- (11-20)-oriented CoNi₂Si₆ surface (P-3m1, #164), 3.8 Å thin film: GGA-PBE mean distance to the nearest neighbour 2.303 Å, distance between the film's outermost nuclei 2.110 Å, shortest distance between two atoms 2.282 Å
- indium arsenide (InAs), (110) thin film, ca. 13 Å thick, outermost arsenic exchanged for nitrogen: GGA-PBE mean distance to the nearest neighbour 2.432 Å, height between the outermost atoms 9.627 Å, distance from a replaced site to the nearest atom of the rest of the film 2.141 Å
- ordered Hf₀.₅Ti₀.₅SiTe₄, 2D sheet: GGA-PBE mean distance to the nearest neighbour 2.689 Å, height between the outermost atoms 7.233 Å, lattice constant a 3.939 Å, lattice constant b 10.83 Å, mean distance from Si to its 4 nearest neighbours 2.660 Å
- (0001)-oriented WPb₂ surface (P6₂22, #180), 10.1 Å thin film: GGA-PBEsol mean distance to the nearest neighbour 2.833 Å, distance between the film's outermost nuclei 8.061 Å, shortest distance between two atoms 2.703 Å
- (100)-oriented ordered Zr₀.₅Ti₀.₅O₂ surface (C2/m, #12), 6.1 Å thin film: GGA-PBEsol mean distance to the nearest neighbour 1.895 Å, distance between the film's outermost nuclei 4.369 Å, shortest distance between two atoms 1.775 Å
- (001)-oriented Pd₃B surface (Pnma, #62), 12.1 Å thin film: GGA-PBEsol mean distance to the nearest neighbour 2.106 Å, distance between the film's outermost nuclei 10.37 Å, shortest distance between two atoms 2.018 Å
- (11-20)-oriented Cd₂ZnS₂Se surface (P3m1, #156), 4.1 Å thin film: GGA-PBE mean distance to the nearest neighbour 2.404 Å, distance between the film's outermost nuclei 2.466 Å, shortest distance between two atoms 2.287 Å
- (11-20)-oriented SrAgAs surface (P6₃/mmc, #194), 4.4 Å thin film: r2SCAN meta-GGA mean distance to the nearest neighbour 2.758 Å, distance between the film's outermost nuclei 2.348 Å, shortest distance between two atoms 2.575 Å
- (100)-oriented ZrTi₂N₃ surface (C2/m, #12), 13.0 Å thin film: r2SCAN meta-GGA mean distance to the nearest neighbour 2.104 Å, distance between the film's outermost nuclei 10.97 Å, shortest distance between two atoms 1.986 Å
- (10-11)-oriented hcp iron surface, 7.5 Å thin film: GGA-PBE (remark: doubtful) mean distance to the nearest neighbour 2.336 Å, distance between the film's outermost nuclei 5.737 Å, shortest distance between two atoms 2.294 Å
- anatase TiO2 (I41/amd), (110) surface, 5.4 Å film: GGA-PBE mean distance to the nearest neighbour 1.825 Å, distance between the film's outermost nuclei 4.401 Å, shortest distance between two atoms 1.798 Å
- (001)-oriented NaCl-type scandium monocarbide surface, 18.5 Å thin film: r2SCAN meta-GGA mean distance to the nearest neighbour 2.318 Å, distance between the film's outermost nuclei 16.32 Å, shortest distance between two atoms 2.297 Å
- (010)-oriented PdCuSn₂ surface (Pnnm, #58), 10.6 Å thin film: GGA-PBEsol mean distance to the nearest neighbour 2.635 Å, distance between the film's outermost nuclei 9.055 Å, shortest distance between two atoms 2.622 Å
- (11-20)-oriented ordered In₀.₂₅Ga₀.₂₅Al₀.₅N surface (P3m1, #156), 4.8 Å thin film: GGA-PBEsol mean distance to the nearest neighbour 1.879 Å, distance between the film's outermost nuclei 3.662 Å, shortest distance between two atoms 1.789 Å
- C40 NbSi2 (P6422), (0001) surface, 8.8 Å film: GGA-PBE mean distance to the nearest neighbour 2.581 Å, distance between the film's outermost nuclei 6.648 Å, shortest distance between two atoms 2.557 Å
- HfNb2TiC4 (C2/m), (010) surface, 6.3 Å film: GGA-PBEsol mean distance to the nearest neighbour 2.087 Å, distance between the film's outermost nuclei 4.696 Å, shortest distance between two atoms 2.030 Å
- (10-10)-oriented wurtzite cadmium telluride surface (P6₃mc, #186), 11.9 Å thin film: GGA-PBEsol mean distance to the nearest neighbour 2.768 Å, distance between the film's outermost nuclei 9.829 Å, shortest distance between two atoms 2.703 Å
- (010)-oriented Al₆As₅P surface (Cm, #8), 12.1 Å thin film: GGA-PBE mean distance to the nearest neighbour 2.429 Å, distance between the film's outermost nuclei 10.55 Å, shortest distance between two atoms 2.364 Å
- (110)-oriented MnFe surface (Pm-3m, #221), 3.9 Å thin film: GGA-PBEsol (remark: doubtful) mean distance to the nearest neighbour 2.417 Å, distance between the film's outermost nuclei 2.475 Å, shortest distance between two atoms 2.417 Å
- copper (Cu), (001) thin film, ca. 7 Å thick, outermost copper exchanged for cobalt: GGA-PBEsol mean distance to the nearest neighbour 2.485 Å, height between the outermost atoms 5.254 Å, distance from a replaced site to the nearest atom of the rest of the film 2.485 Å
- Ga2TeSe (P63mc), sheet, 2 layers: r2SCAN+D3(BJ) mean distance to the nearest neighbour 2.497 Å, height between the outermost atoms 13.08 Å, mean spacing of the layers 8.240 Å
- (100)-oriented TiNiSi-type MnCoSi surface, 5.7 Å thin film: GGA-PBE mean distance to the nearest neighbour 2.301 Å, distance between the film's outermost nuclei 4.935 Å, shortest distance between two atoms 2.197 Å
- (010)-oriented o-hafnium oxide surface (Pca2₁, #29), 15.0 Å thin film: r2SCAN meta-GGA mean distance to the nearest neighbour 2.051 Å, distance between the film's outermost nuclei 14.21 Å, shortest distance between two atoms 1.957 Å
- (110)-oriented RuNi surface (P4/mmm, #123), 10.9 Å thin film: r2SCAN meta-GGA mean distance to the nearest neighbour 2.516 Å, distance between the film's outermost nuclei 8.998 Å, shortest distance between two atoms 2.474 Å
- (110)-oriented zinc blende indium nitride surface, 5.4 Å thin film: GGA-PBE mean distance to the nearest neighbour 2.107 Å, distance between the film's outermost nuclei 3.678 Å, shortest distance between two atoms 2.078 Å
- ordered W₀.₅Mo₀.₅Se₀.₅Te₁.₅ (P2₁/m, #11), 2D sheet, 1L: r2SCAN+rVV10 mean distance to the nearest neighbour 2.628 Å, height between the outermost atoms 3.678 Å, lattice constant a 3.486 Å, lattice constant b 6.026 Å
- InSbSeTe₂ (R3m, #160), 2D sheet, 2-layer: PBE+D3(BJ) mean distance to the nearest neighbour 2.902 Å, height between the outermost atoms 16.44 Å, mean spacing of the layers 9.524 Å
- FeNiGeSi (P21), (100) surface, 9.1 Å film: GGA-PBE (remark: doubtful) mean distance to the nearest neighbour 2.356 Å, distance between the film's outermost nuclei 7.667 Å, shortest distance between two atoms 2.308 Å
- (110)-oriented alpha-cesium chloride surface (Pm-3m, #221), 17.2 Å thin film: GGA-PBEsol mean distance to the nearest neighbour 3.483 Å, distance between the film's outermost nuclei 14.27 Å, shortest distance between two atoms 3.464 Å
- Sb2Te3 (R-3m), sheet, 1 layer: PBE+D3(BJ) mean distance to the nearest neighbour 3.023 Å, height between the outermost atoms 7.406 Å, lattice constant a 4.234 Å
- ruthenium (Ru), (10-10)-oriented surface, 4.7 Å thin film: GGA-PBE mean distance to the nearest neighbour 2.596 Å, distance between the film's outermost nuclei 2.851 Å, shortest distance between two atoms 2.596 Å
- gallium telluride (GaTe) (R3m, #160), 2D sheet, 3-layer: PBE+D3(BJ) mean distance to the nearest neighbour 2.564 Å, height between the outermost atoms 21.61 Å, mean spacing of the layers 8.300 Å